We ran transition-state theory on PBE0-D3(BJ) on the gas-phase reaction SnCp2 + H2O → SnCp(OH) + CpH (remark: not checked against measurements; the barrier from the reactants' complex may be much higher) and found that its log10(k_obs/s⁻¹) under pseudo-first-order conditions, 100 Pa co-reactant, 200 °C is -2.7, its log10(k_obs/s⁻¹) under pseudo-first-order conditions, 100 Pa co-reactant, 300 °C is -1.9 and its log10(k_obs/s⁻¹) under pseudo-first-order conditions, 100 Pa co-reactant, 400 °C is -1.3. We ran transition-state theory on ωB97M-V//PBE0-D3(BJ) on the gas-phase reaction Fe(iPr-amd)3 + H2O → Fe(OH)(iPr-amd)2 + HiPr-amd (iPr-amd: N,N'-diisopropylacetamidinato) (remark: not checked against measurements; a ground state's spin is unsure; the barrier from the reactants' complex may be much higher) and found that its log10(k_obs/s⁻¹) under pseudo-first-order conditions, 100 Pa co-reactant, 300 °C is -2.6 and its log10(k_obs/s⁻¹) under pseudo-first-order conditions, 100 Pa co-reactant, 400 °C is -2.0. When the gas-phase reaction Rh(iPr-amd)3 + NH3 → Rh(NH2)(iPr-amd)2 + HiPr-amd (iPr-amd: N,N'-diisopropylacetamidinato) is calculated with transition-state theory on ωB97M-V//PBE0-D3(BJ) (remark: not checked against measurements; the saddle lies below the separated products; the barrier from the reactants' complex may be much higher), the log10(k_obs/s⁻¹) under pseudo-first-order conditions, 100 Pa co-reactant, 300 °C is -1.5 and the log10(k_obs/s⁻¹) under pseudo-first-order conditions, 100 Pa co-reactant, 400 °C is 0.4. When the gas-phase reaction TaMe5 + NH3 → TaMe4(NH2) + CH4 is calculated with transition-state theory on PBE0-D3(BJ) (remark: not checked against measurements; the barrier from the reactants' complex may be much higher), the log10(k_obs/s⁻¹) under pseudo-first-order conditions, 100 Pa co-reactant, 200 °C is -2.1, the log10(k_obs/s⁻¹) under pseudo-first-order conditions, 100 Pa co-reactant, 300 °C is -1.4 and the log10(k_obs/s⁻¹) under pseudo-first-order conditions, 100 Pa co-reactant, 400 °C is -0.9.